Simulation summary

Compound; Symmetry; System; Theory; Remark; Surface energy [J/m²]
V4AuC2S; P-6m2, #187; (11-20) surface plane, 4.5 Å thin film; r2SCAN+D3(BJ)-ATM; -; 2.4
BaUTe4; C2/m, #12; (100) surface plane, 18.4 Å thin film; GGA-PBEsol; -; 0.4
Mg2Ta2O7; P-1, #2; (010) surface plane, 15.4 Å thin film; GGA-PBEsol; -; 0.9
BaH4O2Br2; C2/c, #15; (001) surface plane, 15.2 Å thin film; MACE-MPA-0+D3(BJ) (machine-learned potential); -; 0.4
Ta4In; I4/m, #87; (001) surface plane, 5.2 Å thin film; r²SCAN; -; 2.5
CoNiCu4; P3m1, #156; (11-20) surface plane, 6.2 Å thin film; AM05; doubtful: it includes the strain energy of another functional's geometry; 2.6
TiTa2WN4; P3m1, #156; (11-20) surface plane, 7.2 Å thin film; r2SCAN+D3(BJ)+SOC; doubtful: it includes the strain energy of another functional's geometry; 3.5
Zr4WZn3; P4/mmm; (110) surface, 9.5 Å film; HSE06; doubtful: it includes the strain energy of another functional's geometry; 2.0